Q: What does HSE06 on r2SCAN geometries give for an O atom (bonded to 1 Ga and 2 Zn at 1.79 to 1.95 Å) in a-InGaZnO4 model prepared by cooling at 270 K/ps (pristine, quenched model 7) (remark: such values missed their lab check; a learned potential made the glass)?
A: The ¹⁷O NMR quadrupolar coupling parameter C_Q is 5.40 MHz.